DFT results

Compound, Symmetry, Method, Result
WCd15Hg8Se16S8, P1, r2SCAN+rVV10, volume 27.5 Å³ per atom
HfTlF5, P2_1/c, G0W0 with the Bethe-Salpeter equation (from r2SCAN), calculated optical gap by G0W0 and the Bethe-Salpeter equation 6.84 eV; energy of the lowest direct exciton by G0W0 and the Bethe-Salpeter equation 6.92 eV; calculated binding energy of the exciton that the optical gap counts 0.92 eV
HfNa2Si2O7, P-1, r2SCAN+rVV10, magnetic moment 0.00 μB per atom
Li4C3, C2/m, r2SCAN meta-GGA, volume 9.8 Å³ per atom